DFT results

In2CrO6 (No. 121) by r2SCAN0 → theoretical smallest direct gap 4.428 eV
dinitrogen monoxide (No. 62), at 6 GPa by r2SCAN+D3(BJ) (remark: doubtful) → mean electron mass 1.96 electron masses
NbRh2Co (Ama2) by DFT-PBEsol → lowest optical phonon at the zone centre (negative if imaginary) 118.0 cm⁻¹
C4H10Se (No. 4) by rVV10 → hole mass (harmonic mean over directions) 4.850 m_e
GaAl7P2As6 (Pm), +1% biaxial strain in the (100) plane by DFT-HSE06 → longest distance from Ga to its first shell of neighbours 2.484 Å, strain normal to the (100) plane -0.757 %
TiBrI2 (No. 40) by DFT (LDA) (remark: doubtful: the k-mesh, or the interpolation on it, may be too coarse) → density of states within about 0.2 eV of the Fermi level 1.149 states/eV per atom, spin polarisation near the Fermi level 83.20 %, largest spin moment on one atom 0.531 μB
MnRhCoGe (No. 216), -1% uniaxial strain along [111] by DFT-PBEsol → volume 12.4 Å³ per atom
RhCo3Ag3Pt (No. 115) by PBEsol+SOC → net moment 0.83 μB per atom
SrCaSnPbTe4 (No. 10), +1% uniaxial strain along [010] by DFT-HSE06 → volume 34.7 Å³ per atom
NaAs3O4I2 (No. 38), at 2 GPa by M06 → theoretical band gap 1.86 eV
Cu2MgGeSe4 (No. 82) by mBJ → theoretical band gap 0.91 eV
Zr3TiS8 (No. 215) by LAK → energy of formation -1.51 eV per atom
TlICl6 (No. 166) by SevenNet-l3i5 (machine-learned potential) → volume 33.7 Å³ per atom
MgLi2SiS4 (No. 121) by DFT-HSE06 → energy of formation -1.26 eV per atom
BeAg2F4 (I-42m) by DFT-PBEsol → volume 13.7 Å³ per atom
Zr2Fe8SiGe3 (No. 38), no spin by HISS → volume 12.5 Å³ per atom